Q: What does DFT (LDA) give for CdPbS2 (P4/mmm) (remark: doubtful: it includes the strain energy of another functional's geometry)?
A: The ΔE_mix vs. Fm-3m PbS and Fm-3m CdS is 75.36 meV/atom.